DFT results

Formula	Space group	Functional	Result
Ti5Te4	I4/m, tetragonal	GGA-PBEsol	energy of formation -0.8 eV per atom
Al3InAsSb3	Amm2, orthorhombic	TASK	theoretical widest gap near the Fermi level 1.138 eV; theoretical gap between filled and empty levels 1.138 eV